First-principles data

[r²SCAN-L] D03 Mn3Ga (Fm-3m) (remark: not the ground state): mean atomic volume = 12.7 A^3/atom
[PBEsol] TiGeSi (Cmmm): mean atomic volume = 14.8 A^3/atom